Simulation summary

Task: estimate the r2SCAN meta-GGA result for Fe₂Pd₈Au (C2/m).
Answer: cell volume per atom 14.8 Å³/atom

Q: What does r2SCAN meta-GGA give for Na₂OsO₅ (Cc)?
A: The cell volume per atom is 14.0 Å³/atom.

Q: What does r2SCAN meta-GGA give for FePd2Te2 (Ibam)?
A: The cell volume per atom is 22.0 Å³/atom.

Q: What does r2SCAN meta-GGA give for Sr₃IrIn₃ (C2/m)?
A: The cell volume per atom is 30.8 Å³/atom.

Q: What does r2SCAN meta-GGA give for Fe₂Sb₃Se (Pm)?
A: The cell volume per atom is 20.1 Å³/atom.

Task: estimate the r2SCAN meta-GGA result for KNa₂Pu₂O₇ (Cmcm).
Answer: cell volume per atom 15.0 Å³/atom

Task: estimate the r2SCAN+U result for Ba₃Ce₂O₅F₂ (I4/mmm).
Answer: cell volume per atom 20.1 Å³/atom

Q: What does r2SCAN+rVV10 give for Ba₁₁Bi₁₀ (I4/mmm)?
A: The cell volume per atom is 41.1 Å³/atom.

Q: What does r2SCAN meta-GGA give for La₂BiAsO₆ (Cmc2₁)?
A: The cell volume per atom is 16.9 Å³/atom.

Q: What does r2SCAN meta-GGA give for Sc₄GeN₃ (P6₃/mmc)?
A: The cell volume per atom is 13.3 Å³/atom.

Task: estimate the r2SCAN meta-GGA result for Zn2InAl2 (I4/mmm).
Answer: cell volume per atom 18.3 Å³/atom

Q: What does r2SCAN meta-GGA give for Hf6FeCo5 (Immm)?
A: The cell volume per atom is 15.9 Å³/atom.

Task: estimate the r2SCAN+rVV10 result for K₂LiNp₃S₈ (P1).
Answer: cell volume per atom 29.9 Å³/atom

Task: estimate the r2SCAN meta-GGA result for CeAgF₅ (C2/c).
Answer: cell volume per atom 19.0 Å³/atom

Task: estimate the r2SCAN meta-GGA result for Sc₄CuGaO (Cmcm).
Answer: cell volume per atom 17.7 Å³/atom

Q: What does r2SCAN+rVV10 give for Mg₃Ga₂Br₈ (C2/m)?
A: The cell volume per atom is 29.3 Å³/atom.

Q: What does r2SCAN meta-GGA give for Ba₃Mg₃Sn₈ (Immm)?
A: The cell volume per atom is 32.1 Å³/atom.

Task: estimate the r2SCAN+rVV10 result for TlAgTiBr₆ (P312).
Answer: cell volume per atom 31.7 Å³/atom

Q: What does r2SCAN+rVV10 give for Li₃Pb₂Br₇ (Cmc2₁)?
A: The cell volume per atom is 28.4 Å³/atom.

Task: estimate the r2SCAN+rVV10 result for Y₃BiSe₆ (Cmc2₁).
Answer: cell volume per atom 27.1 Å³/atom

Task: estimate the r2SCAN meta-GGA result for Rh₅GeSi₂ (Pbam).
Answer: cell volume per atom 13.6 Å³/atom

Task: estimate the r2SCAN meta-GGA result for Ti₄Nb₂Mo (P1̄).
Answer: cell volume per atom 17.1 Å³/atom

Task: estimate the r2SCAN meta-GGA result for YPtZn (Pnma).
Answer: cell volume per atom 19.4 Å³/atom

Q: What does r2SCAN meta-GGA give for RaNH (I4mm)?
A: The cell volume per atom is 19.2 Å³/atom.

Task: estimate the r2SCAN meta-GGA result for YAl₈ (Pnma).
Answer: cell volume per atom 18.1 Å³/atom

Q: What does r2SCAN+U+rVV10 give for K2VBr4F2 (I4/mmm)?
A: The cell volume per atom is 25.8 Å³/atom.

Q: What does r2SCAN meta-GGA give for RhRuSe₄ (P2₁/c)?
A: The cell volume per atom is 18.1 Å³/atom.

Task: estimate the r2SCAN meta-GGA result for La₂Rh₃PtAs₄ (P4̄m2).
Answer: cell volume per atom 18.9 Å³/atom

Task: estimate the r2SCAN+rVV10 result for Sn2BiAs (R-3m).
Answer: cell volume per atom 27.1 Å³/atom

Task: estimate the r2SCAN meta-GGA result for ZrRhSn (P6̄2c).
Answer: cell volume per atom 19.0 Å³/atom

Task: estimate the r2SCAN meta-GGA result for SrCaPt₂Zn (Imm2).
Answer: cell volume per atom 22.1 Å³/atom

Task: estimate the r2SCAN+U+rVV10 result for MnGeO₂Br (P2₁/m).
Answer: cell volume per atom 16.6 Å³/atom